At the WC level, Ag$_3$Sb [Pmm2, orthorhombic] shows a density of states within about 0.4 eV of the Fermi energy of 0.304 states/eV per atom.
At the DFT-r2SCAN level, a neutral zinc vacancy defect (Vac$_\text{Zn}$) in Na$_2$ZnS$_2$ [Ibam, orthorhombic] (supercell of 30 atoms) (remark: doubtful: the moment doesn't fit the electron count, so bands are partly filled on this k-mesh) shows a calculated largest energy gap near the Fermi level of 3.025 eV and a calculated gap between the highest occupied and lowest unoccupied levels of 0.000 eV.